Calculations on PdNiGe2 in P2_1/m (+4.5% biaxial strain in the (010) plane) with GGA-PBE yield an average DOS within approximately ±0.2 eV of the Fermi level of 0.369 states/eV per atom, an energy difference ΔE with respect to the unstrained lattice of 15.31 meV atom⁻¹ and an average of the two in-plane principal stresses (tension taken as positive) of 3.778 GPa.
Calculations on GaNbS4 in R-3m (on the lattice of InNbS4) with optB88-vdW yield an average DOS within approximately ±0.2 eV of the Fermi level of 0.365 states/eV per atom.
Calculations on TaWCN in Pmm2 (-1.5% uniaxial strain along [001]) with GGA-PBE yield an average DOS within approximately ±0.2 eV of the Fermi level of 0.084 states/eV per atom, an energy difference ΔE with respect to the unstrained lattice of 4.407 meV atom⁻¹ and a uniaxial stress (+ tensile, − compressive) of -8.834 GPa.
Calculations on C15 TaCo2 with r²SCAN yield an average DOS within approximately ±0.2 eV of the Fermi level of 0.763 states/eV per atom, a spin polarization P close to the Fermi level of 22.74 % and a largest on-site spin moment of 1.436 μ_B.
With AM05, we obtain for alpha-Sn in Fd-3m (remark: doubtful) an average DOS within approximately ±0.2 eV of the Fermi level of 0.062 states/eV per atom.
With PBE+D3, we obtain for SbO2 in P4_2/mnm an average DOS within approximately ±0.2 eV of the Fermi level of 0.318 states/eV per atom and an energy per atom referenced to the C2/c structure of 176.6 meV atom⁻¹.
Calculations on MnPtNi2 in P2/m with GGA-PBE yield an average DOS within approximately ±0.2 eV of the Fermi level of 0.866 states/eV per atom, a Fermi-surface average of vF of 3.305 10⁵ m/s, a spin polarization P close to the Fermi level of -36.46 % and a largest on-site spin moment of 3.444 μ_B.
Calculations on FeSe in P4/nmm with rev-vdW-DF2 (remark: doubtful) yield an average DOS within approximately ±0.2 eV of the Fermi level of 0.752 states/eV per atom and a Fermi-surface average of vF of 2.485 10⁵ m/s.
Calculations on HfTiGe2Si2 in F222 (-2.4% biaxial strain in the (001) plane) with r²SCAN yield an average DOS within approximately ±0.2 eV of the Fermi level of 0.326 states/eV per atom, an energy difference ΔE with respect to the unstrained lattice of 16.82 meV atom⁻¹ and an average of the two in-plane principal stresses (tension taken as positive) of -7.736 GPa.
Calculations on gamma-MoNi3 with DFT-LDA yield an average DOS within approximately ±0.2 eV of the Fermi level of 0.778 states/eV per atom.
Calculations on CrFeBAs in Pmn2_1 with r²SCAN yield an average DOS within approximately ±0.2 eV of the Fermi level of 0.534 states/eV per atom, a spin polarization P close to the Fermi level of -8.03 % and a largest on-site spin moment of 2.178 μ_B.
With TPSS, we obtain for Hf2RuN3 in I4/mmm an average DOS within approximately ±0.2 eV of the Fermi level of 0.263 states/eV per atom.
With GGA-PBEsol, we obtain for Cu2MnGaTe4 in I-4 (+0.8% biaxial strain in the (001) plane) an average DOS within approximately ±0.2 eV of the Fermi level of 0.307 states/eV per atom, a spin polarization P close to the Fermi level of 98.92 %, a largest on-site spin moment of 3.781 μ_B, an energy difference ΔE with respect to the unstrained lattice of 0.491 meV atom⁻¹ and an average of the two in-plane principal stresses (tension taken as positive) of 0.351 GPa.
With GGA-PBEsol, we obtain for Pd an average DOS within approximately ±0.2 eV of the Fermi level of 2.144 states/eV per atom, a Fermi-surface average of vF of 2.951 10⁵ m/s, an isotropically averaged Drude plasma energy of 7.440 eV and an orientation-averaged ρλ product of 4.080 10⁻¹⁶ Ω m². Experimentally, Pd (Fm-3m) has a plasma energy of 5.67 eV (from infrared Drude fit, optical).
With r²SCAN, we obtain for InLiO in P4/mmm (+1% biaxial strain in the (001) plane) an average DOS within approximately ±0.2 eV of the Fermi level of 0.130 states/eV per atom, an energy difference ΔE with respect to the unstrained lattice of 1.348 meV atom⁻¹ and an average of the two in-plane principal stresses (tension taken as positive) of 1.553 GPa.
With GGA-PBEsol, we obtain for LaPd2Si2 in I4/mmm (+1.5% biaxial strain in the (001) plane) an average DOS within approximately ±0.2 eV of the Fermi level of 0.488 states/eV per atom.